DFT results

HISS run on O vacancy with added S near the amorphous Al2O3/amorphous InGaZnO4 interface, within non-crystalline Al2O3, 0.4 Å from interface no. 2 (remark: one site in one model; one charge is only metastable; a nearby site is lower; a lower state of another sort isn't counted; includes a wider rearrangement of the stack; the same calculation in HSE06 missed its lab check) finished: (+2/+1) charge transition level above the VBM of amorphous InGaZnO4 = 4.75 eV